Computed values

Crystal & Symmetry & System & experiment & Functional & Remark & Result \\
\hline
CdCl2 & - & sheet & - & SCAN & - & lowest optical-branch frequency at the BZ center (negative for an imaginary mode) 102.4 cm⁻¹ \\
Mg2Br3I & P3m1, no. 156 & under uniaxial strain of +3% in the [11-20] direction & - & PBE+D3(BJ) & - & lowest optical-branch frequency at the BZ center (negative for an imaginary mode) 21.50 cm⁻¹; average ε_∞ 3.674 \\
AgIn & C2/m, no. 12 & - & - & DFT-LDA & - & lowest optical-branch frequency at the BZ center (negative for an imaginary mode) 70.67 cm⁻¹ \\
silver nitrite & Imm2, no. 44 & - & - & rVV10 & - & lowest optical-branch frequency at the BZ center (negative for an imaginary mode) 48.76 cm⁻¹ \\
Sn2GeSi3N8 & Pm, no. 6 & - & - & PET-OMAD-S (machine-learned potential) & - & lowest optical-branch frequency at the BZ center (negative for an imaginary mode) 82.92 cm⁻¹ \\
PbZrO2Se & P4/mmm & at 5 GPa & - & MACE-MPA-0 (machine-learned potential) & - & lowest optical-branch frequency at the BZ center (negative for an imaginary mode) -157.7 cm⁻¹ \\
ZrMoS4 & P-6m2, no. 187 & - & - & GFN1-xTB (tight binding) & doubtful: it relaxed to a cell whose proportions differ from the given one's by over 8% & lowest optical-branch frequency at the BZ center (negative for an imaginary mode) 25.38 cm⁻¹ \\
In5B2N7 & R3m, no. 160 & - & - & GFN1-xTB (tight binding) & - & lowest optical-branch frequency at the BZ center (negative for an imaginary mode) -289.6 cm⁻¹ \\
ZrMoN2 & P-6m2 & - & - & PET-OMAD-S (machine-learned potential) & - & lowest optical-branch frequency at the BZ center (negative for an imaginary mode) 145.8 cm⁻¹ \\
CdHgSTe & P3m1 & +2% biaxial strain in the (0001) plane & - & DFT (PBEsol) & - & lowest optical-branch frequency at the BZ center (negative for an imaginary mode) 23.47 cm⁻¹ \\
AlRe3 & Fm-3m & - & - & DFT (PBEsol) & - & lowest optical-branch frequency at the BZ center (negative for an imaginary mode) 88.71 cm⁻¹ \\
trigonal lithium niobate & - & under uniaxial strain of +0.8% in the [0001] direction & unstrained LiNbO3 (R3c): electronic permittivity 4.5 (single crystal, at 1060 nm, square of refractive index at 1.06 um), refractive index 2.23, size of the birefringence 0.0898 (single crystal, at 650 nm) & DFT (PBEsol) & - & lowest optical-branch frequency at the BZ center (negative for an imaginary mode) 148.8 cm⁻¹; average ε_∞ 5.457; direction-averaged n(0) 2.336; n_e − n_o -0.030 \\
CdSiN2 & R3m, no. 160 & in the ZnSiN2 lattice & - & DFT (PBE) & - & lowest optical-branch frequency at the BZ center (negative for an imaginary mode) 67.72 cm⁻¹ \\
In4P2AsSb & P-4m2, no. 115 & - & - & MACE-MPA-0 (machine-learned potential) & - & lowest optical-branch frequency at the BZ center (negative for an imaginary mode) 46.21 cm⁻¹ \\
InGa3P4 & P-4m2, no. 115 & - & - & DFT (PBEsol) & - & lowest optical-branch frequency at the BZ center (negative for an imaginary mode) 67.44 cm⁻¹ \\
GeSi5 & Imm2 & - & - & DFT (PBEsol) & - & lowest optical-branch frequency at the BZ center (negative for an imaginary mode) 111.8 cm⁻¹ \\